Calculated properties

Crystal, Space group, System, Method, Average electron effective mass [m0], experiment
InNaO₂, No. 166, -, DFT-LDA, 0.27, -
zinc-blende InP, No. 216, uniaxial strain ε = -1.5% along [001], SCAN, 0.07, "unstrained InP (zincblende, F-43m): electron mass 0.077 m_e (300 K)"
Zn2STe, P-4m2, +2.4% biaxial strain in the (001) plane, optB86b-vdW, 0.12, -
pyrite FeS2, Pa-3, at 15 GPa, GLLB-SC, 0.39, -
rock-salt CaTe, -, under 1 GPa pressure, GGA-PBE, 0.33, -
rock-salt MgO, -, uniaxial strain ε = -1.6% along [001], LAK, 0.37, -
AlSrSiH, No. 156, -, rev-vdW-DF2, 0.26, -
Li8SnO6, R-3, -, GLLB-SC, 0.70, -